compound & space group & theory & result \\
\hline
NdCuO2 & R-3m & r²SCAN shifted to the HSE06 gap & refractive index for 589 nm light polarised normal to the c axis 2.19; nc(589 nm) 2.02 \\
CdZn2PBr3 & Pm & r²SCAN+rVV10 shifted to the HSE06 gap & refractive index at 589 nm at 23° to the c axis 2.24; real part of the refractive index for E ∥ b at 589 nm 2.26; real part of the refractive index at 589 nm with the electric field 23° off the a axis 2.28 \\
lanthanum niobium oxide La2NbO5 & I4/m & r²SCAN shifted to the HSE06 gap & refractive index for 589 nm light polarised normal to the c axis 2.26; nc(589 nm) 3.47 \\
sodium thallium manganese bromide Na3Tl3MnBr8 & R-3m & r²SCAN+U+rVV10 shifted to the HSE06 gap & refractive index for 589 nm light polarised normal to the c axis 1.95; nc(589 nm) 2.06 \\